Simulation summary

When Si(100)-(2×1) with one H on each dimer atom, with adsorbed AlMe3 (adsorbed as the whole molecule, 0.85 per square nanometre) is calculated with r2SCAN+rVV10, the shortest bond from adsorbate Al to surface H is 2.00 Å and the largest adsorption-induced change in Al-C bond length is 0.014 Å.